First-principles data

r²SCAN gives a (0 1 0)-oriented surface of TiMo3N2 [Imm2, No. 44] (thickness t = 8.4 Å) a density of states N(E) averaged over approximately EF ± 0.2 eV of 0.538 states/eV per atom. optB88-vdW predicts that the (010) surface of W5Mo [Cmmm] (4.5 Å film) has a density of states N(E) averaged over approximately EF ± 0.2 eV of 1.018 states/eV per atom. GGA-PBE gives a (1 0 0)-oriented surface of ordered Mo0.5W0.5Si2 [P4/nmm, No. 129] (thickness t = 8.1 Å) a density of states N(E) averaged over approximately EF ± 0.2 eV of 0.575 states/eV per atom. DFT-LDA gives a sheet of CrTaTe4 [Pmn2_1, No. 31] (1L) a density of states N(E) averaged over approximately EF ± 0.2 eV of 0.321 states/eV per atom, a spin polarization around the Fermi energy of -29.76 % and a largest atomic spin magnetic moment of 2.878 Bohr magnetons. r²SCAN gives the (110) surface of CoNiCu [I4mm] (5.3 Å film) a density of states N(E) averaged over approximately EF ± 0.2 eV of 0.965 states/eV per atom, a spin polarization around the Fermi energy of -68.13 % and a largest atomic spin magnetic moment of 2.067 Bohr magnetons. PBE+D3(BJ) predicts that a sheet of ScSbSeTe2 [R3m, No. 160] (2 ML) (remark: doubtful) has a density of states N(E) averaged over approximately EF ± 0.2 eV of 0.226 states/eV per atom. GGA-PBEsol gives MnCoPtNi [Pmm2, No. 25] a density of states N(E) averaged over approximately EF ± 0.2 eV of 1.129 states/eV per atom, a Fermi-surface average of vF of 2.309 10⁵ m/s, a spin polarization around the Fermi energy of -13.64 % and a largest atomic spin magnetic moment of 3.096 Bohr magnetons. DFT-LDA gives a sheet of WMo2ReS8 [Pm] (1 layer) a density of states N(E) averaged over approximately EF ± 0.2 eV of 0.538 states/eV per atom. RPBE predicts that a (1 1 0)-oriented surface of MoSi2-type Ti2Zn [I4/mmm, No. 139] (thickness t = 8.5 Å) has a density of states N(E) averaged over approximately EF ± 0.2 eV of 1.649 states/eV per atom. GGA-PBEsol gives a (1 1 1)-oriented surface of Fe (iron) [Fm-3m, No. 225] (thickness t = 13.8 Å) (remark: doubtful) a density of states N(E) averaged over approximately EF ± 0.2 eV of 1.840 states/eV per atom. DFT-LDA predicts that a (111) film of CeSn3 (about 8 Å thick) has a density of states N(E) averaged over approximately EF ± 0.2 eV of 2.059 states/eV per atom. GGA-PBEsol predicts that CdCuGe [Ima2, No. 46] has a density of states N(E) averaged over approximately EF ± 0.2 eV of 0.323 states/eV per atom. DFT-LDA predicts that a (1 0 0)-oriented surface of ZrCoNiSi2 [I-4m2, No. 119] (thickness t = 3.7 Å) has a density of states N(E) averaged over approximately EF ± 0.2 eV of 0.665 states/eV per atom and a largest atomic spin magnetic moment of 0.000 Bohr magnetons. BLYP predicts that Co2NiSi6 [Immm, No. 71] has a density of states N(E) averaged over approximately EF ± 0.2 eV of 0.225 states/eV per atom. GGA-PBEsol gives a (0 0 1)-oriented surface of face-centered cubic silver (thickness t = 8.1 Å) a density of states N(E) averaged over approximately EF ± 0.2 eV of 0.295 states/eV per atom. GGA-PBE gives a (11-20) film of CoAg (t_film ≈ 8 Å, surface ∥ parent {110}_cubic) a density of states N(E) averaged over approximately EF ± 0.2 eV of 1.114 states/eV per atom, a spin polarization around the Fermi energy of -66.46 % and a largest atomic spin magnetic moment of 1.869 Bohr magnetons. DFT-LDA gives a sheet of VS2 [P-3m1] (2 layers) a density of states N(E) averaged over approximately EF ± 0.2 eV of 0.696 states/eV per atom. GGA-PBEsol predicts that the (110) surface of FeB [I41/amd] (6.2 Å film) has a density of states N(E) averaged over approximately EF ± 0.2 eV of 0.604 states/eV per atom, a spin polarization around the Fermi energy of -30.05 % and a largest atomic spin magnetic moment of 1.654 Bohr magnetons. GGA-PBE gives the (001) surface of SrAg2Hg [Cmcm] (15.1 Å film) a density of states N(E) averaged over approximately EF ± 0.2 eV of 0.434 states/eV per atom. GGA-PBE predicts that the (0001) surface of Fe3Co2 [R-3m] (4.1 Å film) (remark: doubtful) has a density of states N(E) averaged over approximately EF ± 0.2 eV of 0.711 states/eV per atom and a spin polarization around the Fermi energy of -53.93 %. GGA-PBE gives a (11-20)-oriented surface of ordered NiSe0.5S0.5 [P-6m2, No. 187] (thickness t = 3.6 Å) a density of states N(E) averaged over approximately EF ± 0.2 eV of 1.017 states/eV per atom. WC predicts that a (1 1 0)-oriented surface of L10 NiZn (thickness t = 7.7 Å) has a density of states N(E) averaged over approximately EF ± 0.2 eV of 0.523 states/eV per atom. GGA-PBE gives CsCl-type LaZn [Pm-3m] a density of states N(E) averaged over approximately EF ± 0.2 eV of 1.069 states/eV per atom and a Fermi-surface average of vF of 4.009 10⁵ m/s. GGA-PBEsol gives the (100) surface of CoB [Pnma] (7.6 Å film) a density of states N(E) averaged over approximately EF ± 0.2 eV of 0.665 states/eV per atom.